DFT results

## RbAgAl$_2$I$_8$ [#147]
r2SCAN+rVV10 results
average volume of rubidium atoms by Bader partitioning: 33.9 Å^3
average volume of silver atoms by Bader partitioning: 20.9 Å^3
average volume of aluminum atoms by Bader partitioning: 6.8 Å^3
average volume of iodine atoms by Bader partitioning: 50.2 Å^3

## PdAuGa$_2$ [#12]
r2SCAN meta-GGA results
average volume of palladium atoms by Bader partitioning: 18.8 Å^3
average volume of gold atoms by Bader partitioning: 22.5 Å^3
average volume of gallium atoms by Bader partitioning: 14.4 Å^3

## C$_4$H$_5$N$_3$O$_2$ [#14]
r2SCAN+rVV10 results
average volume of carbon atoms by Bader partitioning: 7.4 Å^3
average volume of hydrogen atoms by Bader partitioning: 5.5 Å^3
average volume of oxygen atoms by Bader partitioning: 16.6 Å^3
average volume of nitrogen atoms by Bader partitioning: 13.7 Å^3

## Hf$_2$Ti$_3$Fe$_2$ [#12]
r2SCAN meta-GGA results
average volume of hafnium atoms by Bader partitioning: 18.7 Å^3
average volume of titanium atoms by Bader partitioning: 12.7 Å^3
average volume of iron atoms by Bader partitioning: 20.5 Å^3

## La$_2$SbS [#164]
r2SCAN+rVV10 results
average volume of lanthanum atoms by Bader partitioning: 23.7 Å^3
average volume of antimony atoms by Bader partitioning: 42.0 Å^3
average volume of sulfur atoms by Bader partitioning: 29.6 Å^3

## ScMg$_3$ [#123]
r2SCAN meta-GGA results
average volume of scandium atoms by Bader partitioning: 18.8 Å^3
average volume of magnesium atoms by Bader partitioning: 24.2 Å^3

## Sr$_2$Co$_3$O$_8$ [#2]
r2SCAN+U results
average volume of strontium atoms by Bader partitioning: 17.0 Å^3
average volume of cobalt atoms by Bader partitioning: 6.9 Å^3
average volume of oxygen atoms by Bader partitioning: 12.7 Å^3

## Ca$_{10}$(PO$_4$)$_6$Se [#147]
r2SCAN meta-GGA results
average volume of calcium atoms by Bader partitioning: 12.2 Å^3
average volume of phosphorus atoms by Bader partitioning: 2.7 Å^3
average volume of oxygen atoms by Bader partitioning: 14.9 Å^3
average volume of selenium atoms by Bader partitioning: 37.3 Å^3

## SrZn$_3$Ga$_2$ [#12]
r2SCAN meta-GGA results
average volume of strontium atoms by Bader partitioning: 19.9 Å^3
average volume of zinc atoms by Bader partitioning: 17.3 Å^3
average volume of gallium atoms by Bader partitioning: 22.7 Å^3

## V$_4$CoIr$_4$ [#139]
r2SCAN meta-GGA results
average volume of vanadium atoms by Bader partitioning: 10.2 Å^3
average volume of cobalt atoms by Bader partitioning: 10.3 Å^3
average volume of iridium atoms by Bader partitioning: 17.2 Å^3

## Co$_3$B$_7$O$_{13}$Br [#22]
r2SCAN+U results
average volume of cobalt atoms by Bader partitioning: 10.7 Å^3
average volume of boron atoms by Bader partitioning: 1.2 Å^3
average volume of oxygen atoms by Bader partitioning: 11.5 Å^3
average volume of bromine atoms by Bader partitioning: 31.0 Å^3

## CuGeIrS$_4$ [#74]
r2SCAN meta-GGA results
average volume of copper atoms by Bader partitioning: 14.3 Å^3
average volume of germanium atoms by Bader partitioning: 11.1 Å^3
average volume of iridium atoms by Bader partitioning: 15.3 Å^3
average volume of sulfur atoms by Bader partitioning: 20.3 Å^3